Cl₂ on the 2×1 reconstructed Si(100) surface terminated by one Cl per dimer atom, coverage 0.85 per nm², intact
functional: ωB97M-V//r2SCAN+rVV10
remark: not checked against measurements; at best metastable, as a reacted form is lower in r2SCAN+rVV10
adsorption energy (negative if bound): -0.19 eV

hexagonal tungsten carbide (WC) (space group P6̄m2), free-standing 1.19 nm diameter [10-10] nanowire, 54 atoms per repeat, as W27C27, 300 K, current along the wire
functional: PBEsol on rescaled r2SCAN geometries
remark: not checked against measurements; the k-mesh may miscount a channel
ballistic conductance: 2.77 G₀
ballistic conductance per unit cross-sectional area: 0.194 ×10¹⁵ S/m²
Sharvin conductance per unit area relative to the bulk value: 0.639
conductivity relative to bulk at the same constant relaxation time: 0.127
G↑/(G↑ + G↓) in the ballistic limit (↑ = majority spin): 50 %

Si substituting for Co at the asymmetric 61.9° grain boundary (1 -5 5)/(-7 -1 1) (Σ17) in fluorite CoSi2, lowest arrangement found, 3.96 antisite atoms per nm²
functional: DFT-r2SCAN
remark: not checked against measurements
total segregation energy divided by the number of antisite atoms (from substitutional sites in bulk CoSi₂, negative if bound): -0.43 eV

near-interface trivalent germanium (two Ge back bonds, one O back bond), GeO₂ on Ge(001), 0.9 Å into the Ge from interface 1, total charge +1, reaction: Ge-H + H in a bond of the channel → bare Ge + H2
functional: HISS
remark: one path at one site in one model; more than one step, with one saddle converged; not checked against measurements
activation energy of the forward reaction: 1.41 eV
Ea,rev: 1.30 eV

the gas-phase dissociative electron attachment e⁻ + MoFCl5 → MoFCl4 + Cl⁻
functional: r2SCAN-D4//ωB97X-D3(BJ)
remark: not checked against measurements
thermochemical threshold at 0 K: -1.82 eV

clean C54-TiSi₂(001) surface, reaction Mo(NtBu)2(NMe2)2 → Mo(NtBu)(NMe2)2* + NtBu* (Mo(NtBu)2(NMe2)2 = bis(tert-butylimido)bis(dimethylamido)molybdenum), 1.57 nm² cell
functional: optB88-vdW//r2SCAN+rVV10
remark: r2SCAN+rVV10 missed its lab check on barriers; a lower path may exist; other bonds change too; the slab has a lower form
TS energy relative to separated reactants: -3.34 eV

otherwise adsorbate-free GaN(112̄0) surface, reaction NH3(g) + CH3* → NH2* + CH4(g) (exchange with a surface group; the molecule's H atom bonds to the surface group's C atom, and the rest of the molecule stays on the surface) at a surface Ga atom, a neighbouring N bears H, 1.14 nm² cell
functional: r2SCAN+rVV10
remark: not checked against measurements; the products lie above the transition state; the saddle covers only part of the step
Ea from the adsorbed state: 1.79 eV
transition state energy with respect to the isolated reactants: -0.03 eV
maximum uphill energy along the full pathway through desorption, from any state to any later one: 2.01 eV

adsorbate-free W(110), F atom (bonded to Si, and to W of the surface; F-Si 1.70 Å, F-surface W 2.22 Å) of intact adsorbed SiF4, coverage 0.88 per nm²
functional: PBEsol ΔSCF on r2SCAN+rVV10 geometries
remark: its lab check passed, but had no case like this; partly dissociated, with a bond stretched by over 18%; at best metastable, as a reacted form is lower
F 1s binding energy (referenced to the Fermi level, calibrated to one measured line): 685.81 eV

reaction Ru(cymene)* + O* → Ru(cyclo[C(C(CH3)2)CHCHC(CH3)CHCH])* + OH* on Ru(0001), cymene: p-cymene
functional: rev-vdW-DF2
remark: this method puts whole depositions too far uphill
ΔE_rxn (species adsorbed separately): 0.26 eV

am-Ga₂O₃, Ga atom (bonded to 5 O; to 4 O without the defect; 3.55 Å from the defect) at an O vacancy holding one H (charge -1; as H on metal; the missing O was bonded to 3 Ga; nearest metals Ga at 1.3 Å, Ga at 1.6 Å, Ga at 2.6 Å, Ga at 3.5 Å and Ga at 3.5 Å)
functional: DFT-r2SCAN
remark: not checked against measurements; a learned potential made the glass; metals trap two of the electrons, and in HSE06 such forms are almost never as stable as charge +1; without the cell's charged background, about 0.2 eV higher per unit of positive charge; with the core hole its sign may differ
Ga 1s binding energy shift in the initial-state approximation, relative to the Ga mean in the pristine film: -0.10 eV
initial-state chemical shift of the Ga 1s XPS binding energy from the same atom's defect-free value: -0.62 eV

B-doped wurtzite AlN with B on 16.7% of cation sites, (0001) film at -1% biaxial strain, one quasi-random Al40B8N48 cell, single domain
functional: r2SCAN+rVV10
remark: this method missed its lab check; functionals disagree widely
substrate-clamped piezoelectric constant d33,f in the out-of-plane direction: 1.81 pm/V

a shorted capacitor of polar (Pca21) HfO2 (111) between N-ended WN(0001) electrodes, 6 cation planes thick, NiAs-type WN strained to fit the film, abrupt single-domain model, polarization counted from cubic fluorite, planes counted from the interface that the polarization points away from
functional: r2SCAN+rVV10
remark: not checked against measurements; the electrode is strained by up to 5.0%; an electrode reconstructed
N(EF) in cation plane 1: 0.0037 per eV per cation
N(EF) in cation plane 2: 0.00022 per eV per cation
N(EF) in cation plane 3: 1.4e-05 per eV per cation
N(EF) in cation plane 4: 8e-05 per eV per cation
N(EF) in cation plane 5: 0.0015 per eV per cation
N(EF) in cation plane 6: 0.032 per eV per cation

polar orthorhombic (Pca21) Hf₀.₅Zr₀.₅O₂ with Sb on 6.25% of the cation sites and compensating vacancies on 1.56% of the O sites, stress-free, one quasi-random Hf15Zr15Sb2O63 cell, single domain, axis 1 the long one and 3 along the polarization as counted from fluorite
functional: DFT-PBEsol
remark: not checked against measurements
e33: -1.27 C/m²
e31: -1.51 C/m²
e32: -1.48 C/m²
e15: -0.28 C/m²
e24: 0.68 C/m²

isolated neutral Al–S diatomic system, lowest electronic state found, head-on collision, by centre-of-mass energy
functional: scalar-relativistic PBE0
remark: not checked against measurements
turning-point distance for a collision energy of 1 eV: 1.552 Å
turning-point distance for a collision energy of 3 eV: 1.496 Å
turning-point distance for a collision energy of 10 eV: 1.362 Å
turning-point distance for a collision energy of 30 eV: 1.154 Å
turning-point distance for a collision energy of 100 eV: 0.850 Å
turning-point distance for a collision energy of 300 eV: 0.612 Å

aqueous conversion of [Al(HSO3)(OH)(H2O)4]⁺ (octahedral, singlet, ligand bound by 1 O, protonated at O) to [Al(SO3)(H2O)4]⁺ (octahedral, singlet, ligand bound by 2 O), balanced by liquid water; ligand, in any protonation state: sulfite
functional: ωB97M-V/SMD//B3LYP-D4 with no outer waters
remark: not checked against measurements
standard Gibbs energy difference (products − reactants) at 25 °C: 2.8 kJ mol⁻¹

wurtzite ZnO(101̄0) (initially clean) at a coverage of 3.0 HBr/nm², reaction HBr(g) → HBr(surface, split or whole), 1.34 nm² cell
functional: RPBE//r2SCAN+rVV10
remark: not checked against measurements
integral reaction energy at this coverage, averaged from zero coverage: -1.91 eV
mean ΔE_rxn from 1.5 nm⁻² up to this coverage: -1.90 eV